DFT-PBEsol run on MoSTe, atomically thin sheet, uniaxially strained by +2% along a shortest lattice vector finished: electron effective mass = 0.67 mₑ